Calculated properties

Task: estimate the B2GP-PLYP-D3(BJ)//ωB97X-D3(BJ) result for the gas-phase dissociative ionization e⁻ + HfCp2(OMe)2 → HfCp2(OMe)⁺ + OCH3 + 2 e⁻ (remark: not checked against measurements).
Answer: 0 K thermochemical limit for the reaction 9.77 eV

Q: What does scalar-relativistic r2SCAN give for the S–Ta pair (neutral atoms, isolated) (lowest electronic state identified)?
A: The highest occupied molecular orbital energy at a separation of 1.2 Å is -4.17 eV, the highest occupied molecular orbital energy at a separation of 1.3 Å is -4.29 eV, the highest occupied molecular orbital energy at a separation of 1.4 Å is -4.21 eV, the highest occupied molecular orbital energy at a separation of 1.5 Å is -4.05 eV, the highest occupied molecular orbital energy at a separation of 1.6 Å is -4.04 eV and the highest occupied molecular orbital energy at a separation of 1.8 Å is -4.25 eV.

Q: What does r2SCAN+rVV10//PBE0-D3(BJ) give for the gas-phase reaction Al(CH3CH(CH2)CH3)2(CH2CHCH2) → AlH(CH3CH(CH2)CH3)(CH2CHCH2) + CH3C(CH2)CH3 (remark: the same calculation in ωB97M-V missed its lab check)?
A: The enthalpy of reaction at 298 K is 102.0 kJ/mol.

Q: What does rev-vdW-DF2 on r2SCAN+rVV10 geometries give for the reaction Si-Si + HF → Si-F + H-Si of one molecule with one Si-Si bond in SiOₓ glass (x = 1.5, simulated as Si$_{44}$O$_{66}$) (at one 2.42 Å Si–Si bond selected for a low-lying TS, attacked centre linked to 2 O and 2 Si, leaving centre to 2 O and 2 Si with its back bonds at 101°, 105° and 125° to that bond) (remark: the same calculation in r2SCAN+rVV10 missed its lab check on reaction energies; the glass is a bond-switching model)?
A: The overall reaction energy from the free gas molecule and guest-free glass to the product (negative if downhill) is -1.59 eV.

Q: What does rev-vdW-DF2 give for the dissociation of adsorbed hfac into CF$_{3}$C(O)CC(CF$_{3}$)O* and H* on Ir(211) (hfac: hexafluoroacetylacetonate)?
A: The transition-state C–H bond length for the bond being broken is 1.44 Å, the TS imaginary mode frequency with a frozen slab (absolute value) is 664 1/cm, the transition-state net Bader charge of the adsorbate is -0.70 e and the ZPE correction to the forward barrier is -0.12 eV.

Task: estimate the PBEsol ΔSCF on r2SCAN+rVV10 geometries result for an Al atom (bonded to 3 H and N, and to O of the surface) of intact adsorbed AlH3(NEtMe2) on (101) face of alpha-cristobalite SiO$_{2}$ carrying 4.9 hydroxyls per square nanometre as single silanols (at a coverage of 0.61/nm²) (remark: its lab check passed, but had no case like this; its calibration, in a metal, may not carry over).
Answer: binding energy E$_{b}$ of the aluminum 2p3/2 level with respect to the vacuum level of the surface without adsorbates (calibrated to one measured line) 78.43 eV

Task: estimate the PBEsol on r2SCAN+rVV10 geometries result for SrTiO$_{3}$ (perovskite, 8 f.u. cell, 4 Ca in place of Sr) (single quasirandom Pm structure, (001) thin film at a biaxial misfit strain of +3%, pseudocubic lattice parameters a ≤ b) (remark: not checked against measurements; for one orientation of the dopants).
Answer: avg. Sr Born effective charge (BEC, aa component) 2.67 e, mean Born charge of strontium in the b direction 2.59 e, mean Sr Born charge Z* parallel to the c axis 2.44 e, avg. Ca Born effective charge (BEC, aa component) 2.50 e, mean Born charge of calcium in the b direction 2.58 e and mean Ca Born charge Z* parallel to the c axis 2.53 e

Q: What does PBE0-D3(BJ)//ωB97X-D3(BJ) give for the reaction of Ti(CH$_{3}$)Cl$_{3}$ with SiH$_{4}$ to form Ti(SiH$_{3}$)(CH$_{3}$)Cl$_{2}$ and HCl in the gas phase (remark: not checked against measurements; the saddle lies below the separated products)?
A: The enthalpy of activation at 298 K (singlet pathway, from separated reactants) is 170.3 kJ/mol.

Task: estimate the BEEF-vdW on rev-vdW-DF2 geometries result for an ordered monolayer of the phosphonic acid C4H11O3P (R-PO(OH)2 → RPO3H* + H*, R = butyl, H* on a surface anion) on clean (101) facet of anatase-phase TiO$_{2}$ (5.17 × 10¹⁴ molecules/cm², 2 per cell) (remark: this kind of calculation missed its lab check; such changes were mostly too negative; protons moved, so the layer isn't quite the equation's product).
Answer: work function change upon coating (vacuum level shift, no band bending) -1.46 eV

Q: What does transition-state theory on optB88-vdW//r2SCAN+rVV10 give for the reaction MoCl5 → MoCl4* + Cl* at a full inhibitor layer of (dimethylamino)trimethylsilane (bound by SiMe3(NMe2) → SiC5H14N* + ½ H2; 1.9 per nm²) on clean Ru(0001) (1.57 nm² supercell, gas pressure 10 Pa) (remark: not checked against measurements; the inhibitors move aside, over an unknown barrier; with estimated vibrations)?
A: The activation energy of the reaction from the adsorbed state, from the local Arrhenius slope at 400 °C is 0.17 eV, the decadic logarithm of the rate coefficient in s⁻¹ for reaction out of the adsorbed state at 400 °C is 12.0, the log10 of the reverse rate constant in s⁻¹ at 400 °C is 10.1 and the log10(r$_{fwd}$ / s⁻¹) per site at 400 °C, reverse reaction neglected is 4.1.

Task: estimate the HSE06 on r2SCAN geometries result for an In atom (bonded to 5 O; 3.24 Å from the defect) at interstitial H (charge -1; as a hydroxyl; nearest metals Ga at 2.3 Å, In at 2.8 Å, In at 2.9 Å, In at 3.2 Å and In at 3.3 Å) in amorphous InGaZnO4 (remark: such values missed their lab check, which had only other elements; a learned potential made the glass; it may ionize in a larger cell; metals trap two of the electrons, and in HSE06 such forms are almost never as stable as charge +1).
Answer: C_Q (e²qQ/h) of ¹¹⁵In 161 MHz

Task: estimate the ωB97M-V/SMD//B3LYP-D4 with 12 explicit outer waters result for the aqueous equilibrium [MoO3(OH)]⁻ + HF + H2O ⇌ [MoO3F(H2O)2]⁻ (remark: not checked against measurements, and ωB97M-V/SMD's mean absolute error on binding constants is 1.8 log units).
Answer: log K at 25 °C 1.7 and ΔG° of reaction at 25 °C -9.5 kJ/mol

Q: What does a collision-limit estimate on CCSD(T)//PBE0-D3(BJ) give for the gas-phase reaction Bi(iBu)3 → Bi(iBu)2 + iBu (remark: not checked against measurements)?
A: The upper-bound log10 k(p→∞) at 200 °C, with k in s⁻¹ is -2.5, the upper-bound log10 k(p→∞) at 300 °C, with k in s⁻¹ is 1.6 and the upper-bound log10 k(p→∞) at 400 °C, with k in s⁻¹ is 4.5.

Task: estimate the PBEsol ΔSCF on r2SCAN+rVV10 geometries result for a surface Ga atom (bonded to 3 As, and to C of the adsorbate; 0.1 Å below the adsorbate-free surface's top heavy atom) beside reacted InMe3 (split into C2H6In (on As) and CH3 (on Ga)) on GaAs(110) (clean surface) (at a coverage of 0.74/nm²) (remark: its lab check passed, but had no case like this; other products may be lower).
Answer: binding energy offset of the gallium 2p3/2 photoemission peak from the substrate's own peak -0.37 eV

Task: estimate the harmonic transition-state theory on r2SCAN+rVV10//rev-vdW-DF2 result for fluorine transfer from adsorbed MoF$_{2}$ to the Si-terminated (10-11) surface of hexagonal MoSi$_{2}$ to form adsorbed MoF (remark: the same calculation in rev-vdW-DF2 missed its lab check on barriers; the saddle has no imaginary mode on a rigid slab; the surface itself rearranges; the saddle is mainly another motion than the bond's breaking).
Answer: 200 °C forward rate constant, log10(k/s⁻¹) 6.8, 300 °C forward rate constant, log10(k/s⁻¹) 7.9, 400 °C forward rate constant, log10(k/s⁻¹) 8.6 and log10(k$_{rev}$/s⁻¹) at 300 °C, per site at unit coverages 2.1

Q: What does HISS give for an interstitial N2 molecule in amorphous Ga-Zn oxide (Ga:Zn = 2:1) (at a site beside a void where it rests at charge 0 as an N2 molecule, with N bonded to no metal, and N bonded to no metal, Fermi level at the conduction band minimum, against N2 gas) (remark: a learned potential made the glass; not checked against measurements; without dispersion; one site in one model)?
A: The formation energy of the defect in the 0 charge state is 0.41 eV.